{"formula": "a-HfO2 surface covered with fluorine at 6.7 atoms/nm²", "case": "reaction F* + MoO2Cl2 → MoO2FCl2* (bound by one of its O in the place of that F), surface cell area 1.19 nm²", "xc": "r2SCAN+rVV10", "remark": "not checked against measurements; one patch of a glass that a learned potential made; the slab has a lower form", "E(adsorbed products) − E(separated reactants) [eV]": -1.02}